| Formula | Space group | System | Functional | Remark | Defect formation energy E^f for a mid-gap Fermi level [eV] | Favored charge state for the Fermi level at the gap center [e] |
|---|---|---|---|---|---|---|
| ordered In0.25Al0.75As | P-43m | Fe substituting for In (Fe_In), ordered alloy, chemical potentials referenced to the elemental phases | rev-vdW-DF2 with HSE06 band edges | not checked against measurements | 1.56 | 0.00 |